Within harmonic transition-state theory on RPBE//rev-vdW-DF2, the step in which adsorbed Rh(CH$_2$CHCH$_2$)$_3$ and adsorbed H react to give adsorbed Rh(CH$_2$CHCH$_2$)$_2$ and adsorbed CH$_3$CHCH$_2$ on Rh(100) (remark: a bond is so stretched that an adsorbate may be little more than its pieces; the saddle is only one stage's, and another may be higher; the barrier may be far too high, as the path may not begin at the reactant's lowest pose; the path may not begin at the reactant's pose; DFT didn't follow the whole path; the saddle is mainly another motion than the bond's breaking) is found to have a lg(k$_f$/s⁻¹) at 200 °C, site-normalised, unit coverages of 0.9, a lg(k$_f$/s⁻¹) at 300 °C, site-normalised, unit coverages of 2.9 and a lg(k$_f$/s⁻¹) at 400 °C, site-normalised, unit coverages of 4.4.
the step in which adsorbed Ru(CH$_2$CHCHCH$_2$)(CO)$_3$ and adsorbed O react to give adsorbed Ru(CH$_2$CHCHCH$_2$)(CO)$_2$ and adsorbed CO$_2$ on Ru(0001) was studied in harmonic transition-state theory on optB88-vdW//rev-vdW-DF2 (remark: the same calculation in rev-vdW-DF2 missed its lab check on barriers; a ligand is bound by another atom than usual; the saddle is only one stage's, and another may be higher; DFT didn't follow the whole path), where its lg(k$_f$/s⁻¹) at 200 °C, site-normalised, unit coverages equals -10.1, its lg(k$_f$/s⁻¹) at 300 °C, site-normalised, unit coverages equals -6.0 and its lg(k$_f$/s⁻¹) at 400 °C, site-normalised, unit coverages equals -3.1.